First-principles data

compound, symmetry, system, method, net magnetic moment [μB per atom]
MnGeSe4, "P2/m, #10", "sheet, 1 layer", HSE06, 0.46